At the r²SCAN+rVV10 level, Br<sub>2</sub> on clean anatase TiO<sub>2</sub>(101) (molecular adsorption, coverage 0.86 nm⁻²) shows a shortest bond length between an Br atom of the adsorbate and an Ti atom of the surface of 3.00 angstrom and a largest-magnitude change in Br-Br bond length on adsorption (signed) of 0.003 angstrom. According to rev-vdW-DF2, SiBr4 adsorbed on bare C54-TiSi2(001) (coverage 0.64 per nm², intact) (remark: partly dissociated, with a bond stretched by over 18%; the thin slab distorts; the surface is metastable, as it has a lower form; at best metastable, as a reacted form is lower in r2SCAN+rVV10) has a shortest bond length between an Br atom of the adsorbate and an Ti atom of the surface of 2.54 angstrom. According to r²SCAN+rVV10, Br<sub>2</sub> adsorbed on TiN(111) with a full monolayer of NH at the next N lattice sites (coverage 1.08 per nm², reacted: split into Br (on Ti) and Br (unbound), 1 Br-Br bond opened) (remark: an idealized termination) has a shortest bond length between an Br atom of the adsorbate and an Ti atom of the surface of 2.35 angstrom and a shortest H···Br hydrogen-bond distance (surface N-H donor) of 2.24 angstrom. According to RPBE, adsorbed HBr on bare Ti(0001) (molecular adsorption, coverage 0.84 nm⁻²) (remark: the slab's magnetism is unchecked; at best metastable, as a reacted form is lower in r2SCAN+rVV10) has a shortest bond length between an Br atom of the adsorbate and an Ti atom of the surface of 2.94 angstrom.